{"formula": "Bi2CdSn", "sg": "#225", "case": "external pressure of 3 GPa", "xc": "HSEsol", "density of states within about 0.2 eV of the Fermi energy [states/eV per atom]": 0.500, "average electron speed at the Fermi level [10⁵ m/s]": 9.880}
{"formula": "SrMoPO2", "sg": "P4/mmm", "case": "at 4 GPa", "xc": "HSE06", "calculated band-gap energy [eV]": 0.00}
{"formula": "Ce2CuAgO2S2", "sg": "P21/m", "xc": "SevenNet-l3i5 (machine-learned potential)", "E_form [eV atom⁻¹]": -1.92}
{"formula": "C3Mo2V2", "sg": "#160", "case": "external pressure of 8 GPa", "xc": "MS-PBEl", "density of states within about 0.2 eV of the Fermi energy [states/eV per atom]": 0.556}
{"formula": "C18H10Te4", "sg": "P-1", "xc": "r2SCAN+D3(BJ)", "atomic volume [Å³/atom]": 13.0}
{"formula": "InNiPd2", "sg": "#123", "xc": "WC", "net magnetization [μB/atom]": 0.11}
{"formula": "beta-MoB", "sg": "Cmcm", "case": "+1.6% uniaxial strain along [010]", "xc": "HSE06", "remark": "doubtful: the k-mesh, or the interpolation on it, may be too coarse", "density of states within about 0.2 eV of the Fermi energy [states/eV per atom]": 0.358, "average electron speed at the Fermi level [10⁵ m/s]": 7.169}
{"formula": "ordered Mg0.5Cd0.25Hg0.25Te", "sg": "#82", "case": "biaxial ε_∥ = +1.5%, (001) plane", "xc": "TASK", "calculated direct band gap [eV]": 2.205}
{"formula": "Sr6IrO", "sg": "P-31m", "case": "+1.6% uniaxial strain along [0001]", "xc": "LDA+SOC", "density of states within about 0.2 eV of the Fermi energy [states/eV per atom]": 0.664, "energy relative to the unstrained structure [meV/atom]": 1.818, "uniaxial stress (+ tensile, − compressive) [GPa]": 0.988}
{"formula": "Pd5PbAs", "sg": "P4/mmm", "xc": "HSE06", "calculated band-gap energy [eV]": 0.00}
{"formula": "MgSb2O6", "sg": "P-421m", "xc": "r2SCAN", "remark": "doubtful", "orientationally averaged effective hole mass (harmonic average) [m₀]": 5.817}
{"formula": "C8H20AuF6N4P", "sg": "#12", "xc": "HSE06+D3", "calculated band-gap energy [eV]": 4.77}